Computed values

Crystal & Symmetry & Case & Theory & Remark & Result \\
\hline
Ba2Pd6SiAs & R-3m & - & r²SCAN & - & lattice constant a 6.712 Å; lattice constant c 16.41 Å; density 7.905 g/cm³; mean distance to the nearest neighbour 2.588 Å; shortest distance between two atoms 2.415 Å \\
Y8CTe3S3 & R-3m & neutral H interstitial, 30-atom cell, from the pure elements & GAM & doubtful: it includes the strain energy of another functional's geometry & formation energy -0.3 eV \\
Zr$_3$Ti$_5$PN$_7$ & P1, triclinic & short dopant–dopant distance & PBEsol & doubtful: the reference from which the result counts may be unsound & interaction energy of the pair (negative for attraction) -0.509 eV \\
Na5H4F & R-3m & neutral Na interstitial, 30-atom cell, from the pure elements & r2SCAN+D4 & - & formation energy 3.5 eV \\
wolframite-type MgMoO$_4$ & P2/c, monoclinic & - & PBEsol & - & lowest optical phonon at the zone centre (negative if imaginary) 109.7 cm⁻¹ \\
Sn$_2$Ge$_3$SeTe$_4$ & Cm, monoclinic & neutral germanium-site vacancy (V$_{Ge}$) (site 3 of 3), supercell size: 30 atoms, reference: pure elements & LDA & - & formation energy 0.4 eV \\
Sc$_3$Pd$_4$Ag & R$\bar{3}$m, rhombohedral & lanthanum on the scandium site (La$_{Sc}$) (8-fold site), 1 out of 12 & r²SCAN & - & lattice constant a 4.657 Å; lattice constant c 22.58 Å; mean distance from the doped site to its 8 nearest neighbours 2.909 Å; change in volume per atom 2.515 % \\
MnPt$_3$Cu & Cmcm, orthorhombic & - & PBEsol & not the ground state & magnetic moment 0.7 μB/atom \\
AgCu$_5$Zn$_4$ (101) & P4/mmm, tetragonal & 5.7 Å slab & HSE12s & doubtful: it includes the strain energy of another functional's geometry & surface energy 1.2 J/m2 \\
Tl2HSBr & - & (100) film, about 12 Å thick (on the ordered crystal's own axes), with Cs for the outermost Tl & r²SCAN & - & computed smallest direct gap 2.540 eV \\
hexagonal TaB$_2$ & - & oxygen on the boron site (O$_{B}$), 1 out of 16 & MS2 & doubtful: it includes the strain energy of another functional's geometry & substitution energy 0.8 eV \\
Eu$_2$NiCuAl$_4$ & Pm, monoclinic & - & HSE06 & - & magnetic moment 1.8 μB/atom \\
ZrMoGe & Pnma & - & rVV10 & - & density of states within about 0.4 eV of the Fermi level 0.492 states/eV per atom \\
Ti$_4$C$_3$N & Pm$\bar{3}$m, cubic & neutral carbon-on-nitrogen antisite (C$_{N}$), supercell size: 32 atoms, reference: pure elements & LAK & doubtful: it includes the strain energy of another functional's geometry & formation energy 1.9 eV \\
Cd$_3$ZnS$_3$Te & Cm, monoclinic & - & HSE06 & - & lattice constant a 15.62 Å; lattice constant b 4.184 Å; lattice constant c 7.254 Å; density 4.947 g/cm³; mean distance to the nearest neighbour 2.503 Å; β of the conventional cell 117.5 ° \\
HfTaGe & I4/mmm, tetragonal & - & PBEsol & - & lowest optical phonon at the zone centre (negative if imaginary) 91.25 cm⁻¹ \\
MoGe$_5$N$_8$ & Pmma, orthorhombic & short dopant–dopant distance & TPSS & doubtful: it includes the strain energy of another functional's geometry & interaction energy of the pair (negative for attraction) -1.623 eV \\
CoNi$_3$ (11$\bar{2}$0) & P$\bar{6}$m2, hexagonal & 6.1 Å slab & HSEsol & doubtful: the cells may be in different spin or electronic states, so their differences needn't come from the stated change & density of states within about 0.2 eV of the Fermi level 0.147 states/eV per atom; spin polarisation near the Fermi level 19.23 %; largest spin moment on one atom 2.095 μB \\
hexagonal WSi$_2$ & P6$_2$22, hexagonal & gold on the silicon site (Au$_{Si}$), 1 out of 18 & PBEsol & - & substitution energy 1.4 eV \\
YbPb (101) & P4/mmm, tetragonal & 8.3 Å slab & r2SCAN+D3(BJ) & - & work function 3.6 eV \\
InSbS$_4$ & P2/m, monoclinic & ultrathin sheet, 2-layer & HSE06 & - & computed band gap 1.2 eV \\
Ba2Sr2Zn & - & (001) film, about 13 Å thick (on the ordered crystal's own axes), with La for the outermost Sr & PBEsol+U+SOC & - & density of states within about 0.2 eV of the Fermi level 2.010 states/eV per atom \\
Pd$_3$Se (110) & Cmcm, orthorhombic & 4.5 Å slab & PBEsol & - & density of states within about 0.2 eV of the Fermi level 1.184 states/eV per atom \\
Zr2SeTe2S & Cm & - & rVV10 & - & formation energy -1.2 eV/atom \\